isolated Mn atom on a suspended pristine 1H-TaS₂ monolayer by r2SCAN+rVV10 on rev-vdW-DF2 geometries (remark: this method missed its lab check; noisy, as this method makes the sheet falsely magnetic) -> binding energy (at its deepest site, against the free atom, positive if bound) 3.35 eV, energy relative to the free atom (at the transition state for passing through) 0.55 eV